GGA-PBEsol run on TiCuNi4 (R3m) finished: atomic volume = 11.5 Å^3/atom
GGA-PBEsol run on MgSc4Ag5 (P4/mmm) finished: atomic volume = 19.1 Å^3/atom
GGA-PBEsol run on ScZr4Ru5 (P4/mmm) finished: atomic volume = 16.7 Å^3/atom
r²SCAN run on BeHgS2 (Pmn21) finished: atomic volume = 19.3 Å^3/atom
GGA-PBEsol run on Zr3TiAs4 (P3m1) finished: atomic volume = 19.1 Å^3/atom
GGA-PBEsol run on NbMo5 (C2/m) finished: atomic volume = 15.6 Å^3/atom
vdW-DF3-opt2 run on CdInGaSiAs4 (I-4) finished: atomic volume = 25.1 Å^3/atom
PET-MAD-S 1.6 (machine-learned potential) run on spinel SnGe2N4 finished: atomic volume = 11.0 Å^3/atom
r²SCAN run on Sc2S (P4/nmm) finished: atomic volume = 20.5 Å^3/atom
GGA-PBEsol run on Cu2O3 (Fdd2) finished: atomic volume = 9.7 Å^3/atom
GGA-PBEsol run on Lu2Rh5B4 (Fmmm) finished: atomic volume = 13.0 Å^3/atom
PET-OMat-S (machine-learned potential) run on CaPd4Sn2 (I4/mcm) finished: atomic volume = 20.1 Å^3/atom